Compound & Symmetry & Case & Theory & Remark & Result \\
\hline
zinc-blende gallium arsenide & - & Pd$_\text{Ga}$ center, lowest-energy structure taken separately for each charge & HSE06 & the spin is unsure & ΔE$_{f}$ (q = +1, E$_{F}$ = E$_{VBM}$) at a hydrostatic volume change ΔV/V$_{0}$ = -1.5% -1 meV; ΔE$_{f}$ (q = +1, E$_{F}$ = E$_{VBM}$) at a hydrostatic volume change ΔV/V$_{0}$ = +1.5% 0 meV; strain-induced change in formation energy of the defect in charge state +1 with the Fermi level at the valence band maximum, most favourable orientation, (001) biaxial strain of -2% -5 meV; strain-induced change in formation energy of the defect in charge state +1 with the Fermi level at the valence band maximum, most favourable orientation, (001) biaxial strain of +2% 10 meV; strain-induced shift in formation energy for the lowest-energy defect orientation, uniaxial stress along [110], -1% strain, q = +1, E$_{F}$ = E$_{VBM}$ 9 meV; strain-induced shift in formation energy for the lowest-energy defect orientation, uniaxial stress along [110], +1% strain, q = +1, E$_{F}$ = E$_{VBM}$ 3 meV \\
zinc-blende ZnS & F-43m & Na on Zn's site next to Na on Zn's site, in its lowest form at each charge & HSE06 & the pair may not be bound; not checked against measurements & ΔE$_{f}$ (q = -2, E$_{F}$ = E$_{VBM}$) at a hydrostatic volume change ΔV/V$_{0}$ = -1.5% 173 meV; ΔE$_{f}$ (q = -2, E$_{F}$ = E$_{VBM}$) at a hydrostatic volume change ΔV/V$_{0}$ = +1.5% -175 meV; strain-induced change in formation energy of the defect in charge state -2 with the Fermi level at the valence band maximum, most favourable orientation, (001) biaxial strain of -2% 16 meV; strain-induced change in formation energy of the defect in charge state -2 with the Fermi level at the valence band maximum, most favourable orientation, (001) biaxial strain of +2% -420 meV; strain-induced shift in formation energy for the lowest-energy defect orientation, uniaxial stress along [110], -1% strain, q = -2, E$_{F}$ = E$_{VBM}$ -59 meV; strain-induced shift in formation energy for the lowest-energy defect orientation, uniaxial stress along [110], +1% strain, q = -2, E$_{F}$ = E$_{VBM}$ -108 meV \\
cubic zinc selenide & - & v$_\text{Zn}$ center, lowest-energy structure taken separately for each charge & HSE06 & not checked against measurements & ΔE$_{f}$ (q = -2, E$_{F}$ = E$_{VBM}$) at a hydrostatic volume change ΔV/V$_{0}$ = -1.5% -77 meV; ΔE$_{f}$ (q = -2, E$_{F}$ = E$_{VBM}$) at a hydrostatic volume change ΔV/V$_{0}$ = +1.5% 59 meV; strain-induced change in formation energy of the defect in charge state -2 with the Fermi level at the valence band maximum, most favourable orientation, (001) biaxial strain of -2% -218 meV; strain-induced change in formation energy of the defect in charge state -2 with the Fermi level at the valence band maximum, most favourable orientation, (001) biaxial strain of +2% -141 meV; strain-induced shift in formation energy for the lowest-energy defect orientation, uniaxial stress along [110], -1% strain, q = -2, E$_{F}$ = E$_{VBM}$ -112 meV; strain-induced shift in formation energy for the lowest-energy defect orientation, uniaxial stress along [110], +1% strain, q = -2, E$_{F}$ = E$_{VBM}$ -34 meV \\
zinc-blende GaP & F-43m & O on P's site next to Zn on Ga's site, in its lowest form at each charge & HSE06 & not checked against measurements & formation energy relative to the unstrained crystal at -1.5% hydrostatic volume strain, defect charge 0 -104 meV; formation energy relative to the unstrained crystal at +1.5% hydrostatic volume strain, defect charge 0 94 meV; strain-induced change in formation energy of the defect in charge state 0, most favourable orientation, (001) biaxial strain of -2% -180 meV; strain-induced change in formation energy of the defect in charge state 0, most favourable orientation, (001) biaxial strain of +2% 125 meV; E$_{form}$(ε = -1%) − E$_{form}$(ε = 0), uniaxial σ ∥ [110], q = 0, lowest-energy orientation -66 meV; E$_{form}$(ε = +1%) − E$_{form}$(ε = 0), uniaxial σ ∥ [110], q = 0, lowest-energy orientation 5 meV \\
sphalerite zinc telluride & - & P$_\text{Te}$ center, lowest-energy structure taken separately for each charge & HSE06 & not checked against measurements & ΔE$_{f}$ (q = -1, E$_{F}$ = E$_{VBM}$) at a hydrostatic volume change ΔV/V$_{0}$ = -1.5% -96 meV; ΔE$_{f}$ (q = -1, E$_{F}$ = E$_{VBM}$) at a hydrostatic volume change ΔV/V$_{0}$ = +1.5% 91 meV; change in defect formation energy at -2% biaxial strain in the (001) plane for charge state -1, with the Fermi level at the VBM -179 meV; change in defect formation energy at +2% biaxial strain in the (001) plane for charge state -1, with the Fermi level at the VBM 15 meV; strain-induced shift in formation energy for charge state q = -1 with E$_{F}$ at the valence band maximum, uniaxial stress along [110], ε = -1% -77 meV; strain-induced shift in formation energy for charge state q = -1 with E$_{F}$ at the valence band maximum, uniaxial stress along [110], ε = +1% 3 meV \\
cassiterite (tin dioxide) & - & Mo$_\text{Sn}$ center, lowest-energy structure taken separately for each charge & HSE06 & the supercell may bias an open shell's anisotropy; not checked against measurements & formation energy relative to the unstrained crystal at -1.5% hydrostatic volume strain, defect charge 0 -37 meV; formation energy relative to the unstrained crystal at +1.5% hydrostatic volume strain, defect charge 0 37 meV; ΔE$_{form}$ (-2% biaxial strain, (001) plane, q = 0) -84 meV; ΔE$_{form}$ (+2% biaxial strain, (001) plane, q = 0) 83 meV; change in defect formation energy at -1% strain under uniaxial stress along [100], charge state 0 -9 meV; change in defect formation energy at +1% strain under uniaxial stress along [100], charge state 0 9 meV \\
θ-Al2O3 & C2/m & F on O's site next to Mg on Al's site, in its lowest form at each charge & HSE06 & not checked against measurements & formation energy relative to the unstrained crystal at -1.5% hydrostatic volume strain, defect charge 0 107 meV; formation energy relative to the unstrained crystal at +1.5% hydrostatic volume strain, defect charge 0 -109 meV; ΔE$_{form}$ (-2% biaxial strain, (001) plane, q = 0) 245 meV; ΔE$_{form}$ (+2% biaxial strain, (001) plane, q = 0) -257 meV; change in defect formation energy at -1% strain under uniaxial stress along [100], charge state 0 24 meV; change in defect formation energy at +1% strain under uniaxial stress along [100], charge state 0 -24 meV \\
o-hafnium oxide & No. 29 & Al$_\text{Hf}$–Ta$_\text{Hf}$ center, lowest-energy structure taken separately for each charge & HSE06 & the supercell may bias an open shell's anisotropy; not checked against measurements & ΔE$_{f}$ (q = +1, E$_{F}$ = E$_{VBM}$) at a hydrostatic volume change ΔV/V$_{0}$ = -1.5% -129 meV; ΔE$_{f}$ (q = +1, E$_{F}$ = E$_{VBM}$) at a hydrostatic volume change ΔV/V$_{0}$ = +1.5% 97 meV; change in defect formation energy at -2% biaxial strain in the (001) plane for charge state +1, with the Fermi level at the VBM -292 meV; change in defect formation energy at +2% biaxial strain in the (001) plane for charge state +1, with the Fermi level at the VBM 81 meV; strain-induced shift in formation energy for charge state q = +1 with E$_{F}$ at the valence band maximum, uniaxial stress along [100], ε = -1% -5 meV; strain-induced shift in formation energy for charge state q = +1 with E$_{F}$ at the valence band maximum, uniaxial stress along [100], ε = +1% -24 meV \\
quartz-type germanium dioxide & - & Mg$_\text{Ge}$ center, lowest-energy structure taken separately for each charge & HSE06 & a doubtful state; not checked against measurements & formation energy relative to the unstrained crystal at -1.5% hydrostatic volume strain, defect charge 0 -22 meV; formation energy relative to the unstrained crystal at +1.5% hydrostatic volume strain, defect charge 0 23 meV; ΔE$_{form}$ (-2% biaxial strain, (001) plane, q = 0) -138 meV; ΔE$_{form}$ (+2% biaxial strain, (001) plane, q = 0) 143 meV; E$_{form}$(ε = -1%) − E$_{form}$(ε = 0), uniaxial σ ∥ [100], q = 0, lowest-energy orientation -122 meV; E$_{form}$(ε = +1%) − E$_{form}$(ε = 0), uniaxial σ ∥ [100], q = 0, lowest-energy orientation -57 meV \\
hafnium silicate & No. 141 & P$_\text{Si}$–P$_\text{Si}$ center, lowest-energy structure taken separately for each charge & HSE06 & the pair may not be bound; not checked against measurements & ΔE$_{f}$ (q = -2, E$_{F}$ = E$_{VBM}$) at a hydrostatic volume change ΔV/V$_{0}$ = -1.5% 177 meV; ΔE$_{f}$ (q = -2, E$_{F}$ = E$_{VBM}$) at a hydrostatic volume change ΔV/V$_{0}$ = +1.5% -205 meV; change in defect formation energy at -2% biaxial strain in the (001) plane for charge state -2, with the Fermi level at the VBM 223 meV; change in defect formation energy at +2% biaxial strain in the (001) plane for charge state -2, with the Fermi level at the VBM -378 meV; strain-induced shift in formation energy for the lowest-energy defect orientation, uniaxial stress along [100], -1% strain, q = -2, E$_{F}$ = E$_{VBM}$ 49 meV; strain-induced shift in formation energy for the lowest-energy defect orientation, uniaxial stress along [100], +1% strain, q = -2, E$_{F}$ = E$_{VBM}$ -90 meV \\
disilicon dinitride oxide & No. 36 & P$_\text{Si}$–H$_\text{i}$ center, lowest-energy structure taken separately for each charge & HSE06 & not checked against measurements & ΔE$_{f}$ (q = -2, E$_{F}$ = E$_{VBM}$) at a hydrostatic volume change ΔV/V$_{0}$ = -1.5% 239 meV; ΔE$_{f}$ (q = -2, E$_{F}$ = E$_{VBM}$) at a hydrostatic volume change ΔV/V$_{0}$ = +1.5% -218 meV; change in defect formation energy at -2% biaxial strain in the (001) plane for charge state -2, with the Fermi level at the VBM 540 meV; change in defect formation energy at +2% biaxial strain in the (001) plane for charge state -2, with the Fermi level at the VBM -432 meV; strain-induced shift in formation energy for charge state q = -2 with E$_{F}$ at the valence band maximum, uniaxial stress along [100], ε = -1% 99 meV; strain-induced shift in formation energy for charge state q = -2 with E$_{F}$ at the valence band maximum, uniaxial stress along [100], ε = +1% -114 meV \\
ZB indium phosphide & - & Ta$_\text{In}$ center, lowest-energy structure taken separately for each charge & HSE06 & - & formation energy relative to the unstrained crystal at -1.5% hydrostatic volume strain, defect charge 0 -28 meV; formation energy relative to the unstrained crystal at +1.5% hydrostatic volume strain, defect charge 0 28 meV; strain-induced change in formation energy of the defect in charge state 0, most favourable orientation, (001) biaxial strain of -2% -43 meV; strain-induced change in formation energy of the defect in charge state 0, most favourable orientation, (001) biaxial strain of +2% 30 meV; E$_{form}$(ε = -1%) − E$_{form}$(ε = 0), uniaxial σ ∥ [110], q = 0, lowest-energy orientation -10 meV; E$_{form}$(ε = +1%) − E$_{form}$(ε = 0), uniaxial σ ∥ [110], q = 0, lowest-energy orientation 8 meV \\